r²SCAN run on MoFe2N3 (P6_3/mmc) finished: theoretical density = 7.21 g/cm^3, energy above the convex hull of competing phases = 69 meV atom⁻¹, cohesive energy = 5.14 eV per atom, total density of states (TDOS) at EF = 0.48 per eV per atom
LDA run on Pt finished: theoretical density = 21.95 g/cm^3, energy above the convex hull of competing phases = 0 meV atom⁻¹, total density of states (TDOS) at EF = 1.88 per eV per atom [measured: density 21450 kg/m³ (cubic, 293 K)]